Crystal & Case & Functional & Remark & Core-level Zn 2p binding-energy shift (relative to its element's mean in the defect-free film) [eV] \\
\hline
InGaZnO₄ in the amorphous phase & Zn atom (neighbours O at 1.98, 1.99 and 2.00 Å; H at 1.60 Å; nearest metal Zn at 2.75 Å; 1.6 Å from the defect) at an O vacancy holding one H (charge -1; as H on metal; the missing O was bonded to 1 Ga and 3 Zn; nearest metals Zn at 1.8 Å, Zn at 1.9 Å, Zn at 2.0 Å, Ga at 3.0 Å and In at 3.3 Å) & HSE06 ΔSCF on r²SCAN geometries & not checked against measurements; a learned potential made the glass; it may ionize in a larger cell; metals trap two of the electrons, and in HSE06 such forms are almost never as stable as charge +1; without the cell's charged background, about 0.2 eV higher per unit of positive charge & 0.15 \\